Computed values

| Crystal | Symmetry | System | Method | Remark | Result |
|---|---|---|---|---|---|
| SrAg5 | F-43m, #216 | on the lattice of LaAg5 | PBEsol+D3 | - | density of states within about 0.2 eV of the Fermi level 0.512 states/eV per atom |
| CaLi | Pm-3m, #221 | - | HSE12s+SOC | without LO-TO splitting | top optical phonon 255 cm⁻¹ |
| Si3C | P3m1, #156 | - | SCAN | - | volume 15 Å³ per atom |
| Ba2SSe | P4/mmm, #123 | - | PET-MAD-S 1.6+D3(BJ) (machine-learned potential) | - | mean lattice thermal conductivity at 300 K 6.722 W/(m K); lattice thermal conductivity across the c axis at 300 K 6.772 W/(m K); lattice thermal conductivity along the c axis at 300 K 6.620 W/(m K); mean lattice thermal conductivity at 300 K with a single isotope of each element 6.783 W/(m K) |
| BaPtSi3 | I4mm, #107 | - | SevenNet-0 (machine-learned potential) | - | energy of formation -0.6 eV per atom |
| HfAgGe | P-6m2, #187 | - | rSCAN | doubtful: it includes the strain energy of another functional's geometry | energy of formation -0.2 eV per atom |
| NbSO | Pm | - | rVV10 | - | volume 17 Å³ per atom |
| Zr4CN2O | P2/m | - | HSE | doubtful: it includes the strain energy of another functional's geometry | energy of formation -1.9 eV per atom |
| Sc3PtZn3Si2 | P-62m, #189 | - | r2SCAN+SOC | - | energy of formation -0.8 eV per atom |
| TiSiO4 | Cmmm, #65 | - | r²SCAN | - | density 4.261 g/cm³; mean distance to the nearest neighbour 1.821 Å; lattice constant a 6.221 Å; lattice constant b 6.290 Å; lattice constant c 2.788 Å; mean distance from the Ti site to its 6 nearest neighbours 1.941 Å |
| W3Te4 | P63/m, #176 | on the lattice of Nb3Te4 | vdW-DF3-opt2 | - | density of states within about 0.4 eV of the Fermi level 0.730 states/eV per atom |
| Sc2InAl2N5 | R3m, #160 | - | PET-OMAD-S (machine-learned potential) | - | volume 10 Å³ per atom |